Q: What does rev-vdW-DF2 give for the band of the Si-O stretch of OH bonded to Si (mixed with the motion of the slab's own bonds; bend of OH bonded to Si; the higher in wavenumber of 2 such; 2 modes per cell) at the reacting site after the step O-H* + SiMe2(NMe2)2 → O-SiMe2(NMe2)* + HNMe2 on α-cristobalite SiO2(101) with 4.9 single silanols per nm² (1.6 nm² cell) (remark: such values missed their lab check in r2SCAN+rVV10; the product may have lower forms)?
A: The intensity-weighted mean harmonic frequency is 948 cm^-1.

Q: What does HSE06 (partly with r2SCAN force constants) + T-matrix and Boltzmann transport give for Mg$_\text{Ga}$ in alpha-gallium sesquioxide (space group R$\bar{3}$c, #167) (charge +1, no free-carrier scattering, 1e20 defects/cm³, averaged over directions) (remark: the same calculation in r2SCAN missed its lab check on dopants that give free carriers; the defect's scattering is probably a little low)?
A: The 300 K lattice thermal conductivity with phonon MFPs boundary-limited to 20 nm is 5.09 W/m·K, the 300 K lattice thermal conductivity with phonon MFPs boundary-limited to 100 nm is 7.47 W/m·K and the 300 K lattice thermal conductivity with phonon MFPs boundary-limited to 1000 nm is 10.6 W/m·K.

Q: What does r2SCAN+rVV10 give for monoclinic (P21/c) Hf0.75Zr0.25O2 with Si on 3.12% of the cation sites (stress-free, one quasi-random Hf23Zr8SiO64 cell)?
A: The density (ρ) is 8.883 g/cc and the effective polar phonon frequency is 349 cm^-1.

Task: estimate the LAK on r2SCAN geometries result for a Ga atom (bonded to 4 O at 1.81 to 1.87 Å) (the highest in coupling of 3 such) in amorphous gallium-zinc oxide (1:1 Ga:Zn) (defect-free, quenched sample 8) (remark: such values missed their lab check; a learned potential made the glass).
Answer: ⁷¹Ga C_Q 14.7 MHz

Q: What does RPBE at r2SCAN's lattice give for the (Si$_\text{Y}$–O$_\text{i}$) defect complex in cubic yttrium sesquioxide (space group Ia$\bar{3}$, #206) (charge +1, C1 symmetry)?
A: The average distance between the defect Si atom and 3 neighboring O atoms is 1.660 Å and the O-O bond distance at the defect site is 1.483 Å.

Task: estimate the r2SCAN result for the Mo-F pair (Mo on Ru's site and F off-centre on a vacant Ru site) in Ru (space group P63/mmc) (96-site supercell, 3.54 Å apart, on lattice sites 4.27 Å apart, sharing 3 host neighbours, F beside 3 Ru) (remark: this method missed its lab check on indium's pairs in Cu and Ag; may include binding to the vacancy beside F; the interaction reaches far, so further shells and periodic images may matter).
Answer: E$_b$ (positive if bound) -0.110 eV

Q: What does spin-polarized r2SCAN+rVV10 on geometries relaxed without spin give for an orthorhombic (Pca2_1) HfO$_2$(001) ferroelectric capacitor with Ti-terminated TiN(111) electrodes at zero bias (8 cation planes thick, rock-salt TiN strained to fit the film, abrupt single-domain model, polarization counted from cubic fluorite, with 1 O added for each outermost cation at its top interface) (remark: not checked against measurements)?
A: The energy per unit area for upward polarization relative to downward is -0.38 J/m².

Task: estimate the PBEsol on HSE06 geometries result for interstitial H (charge -1; 1.2 Å into the amorphous SiO2 from the interface; nearest its centre are H at 0.0 Å, O at 1.0 Å and C at 1.7 Å) in a stack of SiO2 on 4H-SiC(1-100) (remark: atoms' shifts narrowly missed their lab check; one small model of the interface; its carriers may lie in a trap of the stack's own; the H stays a proton, with its electrons on the stack's own atoms).
Answer: defect-induced initial-state O 1s CLS of a single atom at 1.0 Å from the centre of the defect -2.11 eV, defect-induced initial-state C 1s CLS of a single atom at 1.7 Å from the centre of the defect -3.21 eV, defect-induced initial-state Si 2p CLS of a single atom at 2.2 Å from the centre of the defect -0.99 eV, defect-induced initial-state Si 2p CLS of a single atom at 2.5 Å from the centre of the defect -0.85 eV, defect-induced initial-state Si 2p CLS of a single atom at 2.6 Å from the centre of the defect -0.71 eV and defect-induced initial-state O 1s CLS of a single atom at 2.7 Å from the centre of the defect -0.72 eV